crystal; space group; system; functional; remark; isotropic hyperfine parameter A_iso of ¹⁴N [MHz]; dipolar hyperfine coupling T of ¹⁴N (A∥ = A_iso + 2T) [MHz]
wurtzite AlN; P63mc; Re on Al's site, charge -1, spin 5/2, about C3v symmetry, nucleus: N with 3 Al at 1.85 Å and 1 Re at 2.09 Å, 2.09 Å from the atom with the most spin; r2SCAN on HSE06 geometries; in a test radical the isotropic part was over 25% off the all-electron value; 1.23; -0.63